Computed values

## Ge(001)-2x1:H, reaction SiH2Cl2(g) + H* → SiH2Cl* + HCl(g) (exchange with a surface group; the two bonds swap partners) at a surface Ge atom, 2.56 nm² supercell
rev-vdW-DF2//r2SCAN+rVV10 results
remark: not checked against measurements
pre-reaction adsorption energy, negative when bound: -0.25 eV
reaction energy ΔE, separated reactants → separated products: 0.45 eV
pre-desorption reaction energy, from separated reactants to adsorbed products: 0.26 eV
energy needed to release the adsorbed product into the gas phase: 0.19 eV

## dimerized silicon (100)-(2×1) whose dimers each carry one hydrogen atom and one NH2 group, the latter always on the same side of the row, reaction N-H* + AlMe2(OiPr) → N-AlMe(OiPr)* + CH4 (first ligand exchange), cell area 1.18 nm²
HSE06-D3(BJ)//r2SCAN+rVV10 with a ωB97M-V cluster correction results
remark: not checked against measurements
reactant E_ad (negative for exothermic adsorption): -1.63 eV
overall reaction energy ΔE (isolated reactants → isolated products): -1.44 eV
pre-desorption reaction energy E_rxn (vs. separated reactants): -1.67 eV
energy change on desorption of the product molecule (adsorbed → gas): 0.22 eV

## alpha-cristobalite SiO2 (101) surface, single silanol coverage 4.9 /nm², reaction O-H* + Ir(MeCp)(chd) → O-Ir(chd)* + MeCpH (first ligand exchange; chd = 1,3-cyclohexadiene), 1.63 nm² supercell
HSE06-D3(BJ)//r2SCAN+rVV10 results
remark: not checked against measurements
pre-reaction adsorption energy, negative when bound: -1.01 eV
reaction energy ΔE, separated reactants → separated products: 1.57 eV
energy of the separated products relative to the separated reactants, at the best site found: 1.18 eV
pre-desorption reaction energy, from separated reactants to adsorbed products: 0.15 eV
energy needed to release the adsorbed product into the gas phase: 1.42 eV

## β-Si3N4(0001) with 6.0 × 10¹⁴ NH2/cm² and 6.0 × 10¹⁴ NH/cm², etch step (*N)2(*NH)SiF + H2S(g) → (*N)2SiF(SH)···*NH2 (H2S adding across the Si-N back bond (to *NH)), cell area 1.50 nm²
HSE06-D3(BJ)//r2SCAN+rVV10 results
remark: not checked against measurements
initial-state adsorption energy E_ad (negative for binding): -0.33 eV
product energy minus the sum of the isolated reactant energies: 0.95 eV

## 4H-SiC (0001) surface with the remaining sites H-covered, reaction C3H8(g) → CH(CH3)2* + H* (dissociative adsorption) at two neighbouring top atoms (bare Si and bare Si), 0.98 nm² supercell
ωB97M-V//r2SCAN+rVV10 results
remark: not checked against measurements; its electronic state is in doubt
pre-reaction adsorption energy, negative when bound: -0.30 eV
reaction energy with the separated reactants as the zero of energy, to the product: -2.93 eV

## bare (110) face of InP, reaction SiH4(g) → SiH3* + H* (dissociative adsorption; SiH3 goes to the P atom and H to the In atom) at two bonded surface atoms (bare In and bare P), cell area 1.47 nm²
rev-vdW-DF2//r2SCAN+rVV10 results
remark: not checked against measurements
reactant E_ad (negative for exothermic adsorption): -0.33 eV
E_rxn of the product vs. separated reactants: -0.64 eV

## amorphous HfO2 surface with an F coverage of 6.7 nm⁻², ligand transfer F* + SOCl2 → Cl* + SOFCl, which hands Cl to a top Hf atom (originally bonded to 5 F and 1 O), 1.19 nm² supercell
RPBE//r2SCAN+rVV10 results
remark: not checked against measurements; one patch of a glass that a learned potential made; the surface is metastable, as it has a lower form
binding energy of the reactant on the surface before reaction (negative if bound): 0.24 eV
overall reaction energy, separated reactants to separated products: 0.31 eV
energy of the adsorbed product state with respect to the separated reactants: 0.74 eV
energy of the desorbed gaseous product relative to its adsorbed state: -0.42 eV

## clean (2×1)-reconstructed Si0.75Ge0.25(001) under −1.0% epitaxial strain, matched to Si, reaction GeH4(g) → GeH3* + H* (dissociative adsorption) at the two atoms of one dimer (bare Si and bare Si), 2.36 nm² supercell
HSE06-D3(BJ)//r2SCAN+rVV10 results
remark: not checked against measurements; one random arrangement of the alloy
pre-reaction adsorption energy, negative when bound: -0.50 eV
reaction energy with the separated reactants as the zero of energy, to the product: -2.40 eV

## Si(110) with H termination away from the reaction site, reaction SiH2Cl2(g) → SiHCl2* + H* (dissociative adsorption; SiHCl2 goes to the Ge atom and H to the Si atom) at two bonded surface atoms (bare Si and bare Ge), 1.25 nm² supercell
HSE06-D3(BJ)//r2SCAN+rVV10 with a ωB97M-V cluster correction results
remark: not checked against measurements
pre-reaction adsorption energy, negative when bound: -0.49 eV
reaction energy with the separated reactants as the zero of energy, to the product: -2.27 eV

## bare W(110), reaction SiH2Cl2 → SiH2Cl* + Cl* (dissociative adsorption), 1.13 nm² cell
RPBE//r2SCAN+rVV10 results
remark: not checked against measurements
pre-reaction adsorption energy, negative when bound: -1.78 eV
reaction energy with the separated reactants as the zero of energy, to the product: -2.44 eV

## hydroxylated MgO(111) with 13.1 bridging OH groups nm⁻², reaction O-H* + Hf(NMe2)4 → O-Hf(NMe2)3* + HNMe2 (first ligand exchange), 0.91 nm² supercell
rev-vdW-DF2//r2SCAN+rVV10 results
remark: not checked against measurements
pre-reaction adsorption energy, negative when bound: -0.82 eV
reaction energy ΔE, separated reactants → separated products: -1.72 eV
energy of the separated products relative to the separated reactants, at the best site found: -1.79 eV
pre-desorption reaction energy, from separated reactants to adsorbed products: -1.66 eV